Computed values

a-SiO2 surface at a coverage of 4.1 OH/nm², band of the O-H stretch of weakly hydrogen-bonded OH bonded to Si (one mode per cell) at the reacting site before the step O-H* + O-MoCl4* → (O)2MoCl3* + HCl (earlier: MoCl5 binds at O-H and loses Cl as HCl), cell covering 1.5 square nanometres / r2SCAN+rVV10 (remark: such values missed their lab check in r2SCAN+rVV10; one small patch, and a learned potential made the glass) / harmonic frequency 3745 1/cm / harmonic wavenumber ν̃ of the deuterated analogue (D instead of H) 2727 1/cm
HfSiO4 [I41/amd], B on Si's site next to Si on Hf's site, charge -2, Cs symmetry, local vibrational mode: the 3rd highest of 3, in a phonon gap / HSE06 at r2SCAN's lattice (remark: its lab check passed, but had no case like this) / harmonic vibrational frequency 801 1/cm
ordered Hf0.5Zr0.5O2 [Pc], H–H defect pair (H_{i}–H_{i}), polar orthorhombic phase, Hf and Zr in alternate (001) planes, charge -2, C1 symmetry, local vibrational mode: the 5th highest of 6, shared by the defect's H and H / r2SCAN meta-GGA / harmonic vibrational frequency 1045 1/cm
4H-SiC, N–Ti defect pair (N_{i}–Ti_{Si}), 4H polytype, charge 0, Cs symmetry, local vibrational mode: the 2nd highest of 2, mostly of atoms other than the defect's N, in a phonon gap / r2SCAN meta-GGA (remark: its lab check passed, but had no case like this) / harmonic vibrational frequency 676 1/cm / harmonic frequency ω with nitrogen-15 substituted for the defect's nitrogen-14 atom 674 1/cm / harmonic wavenumber for ¹²C → ¹³C isotopic substitution at a site 1.34 Å from the N atom of the defect 662 1/cm
CuAu-type In0.5Ga0.5As, Ga-site Si, In and Ga in alternate (001) planes (the real alloy is mostly random), charge +1, D2d symmetry, local vibrational mode: the highest of 2, 2-fold degenerate / r2SCAN meta-GGA / harmonic vibrational frequency 353 1/cm / harmonic frequency calculated in the 64-atom host supercell with one k-point 355 1/cm / ω_harm (defect ²⁸Si → ³⁰Si) 343 1/cm
zinc-blende Si0.5Ge0.5, P–B defect pair (P_{Si}–B_{Ge}), an ordered alloy, charge 0, C3v symmetry, local vibrational mode: the 2nd highest of 5 / r2SCAN meta-GGA / harmonic vibrational frequency 518 1/cm / harmonic frequency calculated in the 64-atom host supercell with one k-point 532 1/cm / ω_harm (defect B: ¹¹B → ¹⁰B) 538 1/cm
wurtzite ZnO [P63mc], N on O's site next to Na on Zn's site, charge +4, C1 symmetry, local vibrational mode: the highest of 5 found about its light atoms, mainly a stretch of O-N / HSE06 at r2SCAN's lattice (remark: its lab check passed, but had no case like this; further local modes may be missing) / harmonic vibrational frequency 1474 1/cm
Ru(0001), with a quarter layer of O in hcp hollows (2×2), band of the symmetric Ru-C stretch of CH2 bonded to C and two Ru (mixed with the skeletal bend at CH2 bonded to C and two Ru; one mode per cell) at the reacting site after the step ZnEt2 → ZnEt* + Et*, 1.0 nm² cell / r2SCAN+rVV10 (remark: such values missed their lab check in r2SCAN+rVV10; the product may have lower forms) / harmonic frequency 396 1/cm / harmonic wavenumber ν̃ of the deuterated analogue (D instead of H) 347 1/cm
a-InGaZnO4 surface at a coverage of 6.9 OH/nm², band of the bend of OH bonded to Ga and In (one mode per cell) at the reacting site after the step O-H* + O-HfCl3* → (O)2HfCl2* + HCl (earlier: HfCl4 binds at O-H and loses Cl as HCl), cell covering 1.2 square nanometres / rev-vdW-DF2 (remark: such values missed their lab check in r2SCAN+rVV10; one small patch, and a learned potential made the glass; the product may have lower forms) / harmonic frequency 804 1/cm
(0001)-oriented β-Si3N4 with 6.0 NH2 and 6.0 NH surface species per nm², band of the antisymmetric N-H stretch of NH2 bonded to Mo (mixed with the antisymmetric N-H stretch of weakly hydrogen-bonded NH2 bonded to Si; one mode per cell) at the reacting site after the step N-MoF5* + NH3 → N-MoF4(NH2)* + HF (earlier: MoF6 binds at N-H and loses F as HF; one surface proton had also moved), cell covering 1.5 square nanometres / rev-vdW-DF2 (remark: such values missed their lab check in r2SCAN+rVV10; the product may have lower forms) / harmonic frequency 3507 1/cm
monoclinic HfO2 [P21/c], Nb on Hf's site next to interstitial H, charge -1, C1 symmetry, local vibrational mode: the 3rd highest of 3 / HSE06 at r2SCAN's lattice / harmonic vibrational frequency 969 1/cm
bare (110)-oriented Ta, band of the symmetric Ta-C stretch of CH bonded to two C and two Ta (mixed with the skeletal bend at CH bonded to two C and two Ta; the higher in wavenumber of 2 such; one mode per cell) at the reacting site after the step RuCp2 → Ru(C5H5)* + C5H5*, cell covering 1.2 square nanometres / rev-vdW-DF2 (remark: such values missed their lab check in r2SCAN+rVV10; the product may have lower forms) / harmonic frequency 391 1/cm
Si(111) with a full monolayer of OH groups in on-top sites, band of the Si-O stretch of OH bonded to Si (5 modes per cell) at the reacting site before the step O-H* + MoO2Cl2 → O-MoO2Cl* + HCl, cell covering 1.2 square nanometres / GGA-PBEsol (remark: an idealized termination) / harmonic band position averaged over modes with intensities as weights 813 1/cm
hydroxylated MgO(111) at a bridging-OH coverage of 13.1 per nm², band of the O-H stretch of hydrogen-bonded OH bonded to three Mg (3 modes per cell) at the reacting site after the step O-H* + HfCl4 → O-HfCl3* + HCl, cell covering 0.9 square nanometres / r2SCAN+rVV10 (remark: such values missed their lab check in r2SCAN+rVV10; the product may have lower forms) / harmonic band position averaged over modes with intensities as weights 3716 1/cm / harmonic wavenumber ν̃ of the deuterated analogue (D instead of H) 2706 1/cm
bare Rh(111), band of the rock of CH3 bonded to C (mixed with the twist of CH2 bonded to C and two Rh; scissor of CH2 bonded to C and two Rh; the highest in wavenumber of 3 such; one mode per cell) at the reacting site before the step Et* + H* → C2H6 (earlier: C2H6 dissociates at a bond to H), 1.0 nm² cell / GGA-PBEsol (remark: such values missed their lab check in r2SCAN+rVV10) / harmonic frequency 1054 1/cm
hydroxylated α-Al2O3(1-102) surface with 4.1 terminal and 4.1 bridging OH groups per nm², band of the O-H stretch of hydrogen-bonded OH bonded to three Al (4 modes per cell) at the reacting site before the step O-H* + HfCl4 → O-HfCl3* + HCl, cell covering 1.2 square nanometres / GGA-PBEsol (remark: such values missed their lab check in r2SCAN+rVV10) / harmonic band position averaged over modes with intensities as weights 2384 1/cm